{"compound": "the reactant complex of the gas-phase protolysis InClI2 + HI → InI3 + HCl", "system": "singlet", "method": "PW6B95-D3(BJ)//ωB97X-D3(BJ)", "remark": "not checked against measurements", "ΔH_298 with respect to the isolated reactants [kJ/mol]": -24.2}
{"compound": "RuCl2(CO)3 adsorbed on Ru/Si-terminated CsCl-type RuSi(110) precovered with 3.1 N(CH3)2 per nm²", "system": "0.97 nm² cell", "method": "rev-vdW-DF2", "remark": "the surface itself rearranges", "nearest surface Si distance from adsorbate Ru [Å]": 2.43, "shortest bond from adsorbate Ru to surface Ru [Å]": 2.88, "nearest surface Ru distance from adsorbate C [Å]": 2.10, "nearest surface Ru distance from adsorbate Cl [Å]": 2.51, "max. Ru-C bond length (adsorbate) [Å]": 2.00, "max. C-O bond length (adsorbate) [Å]": 1.19}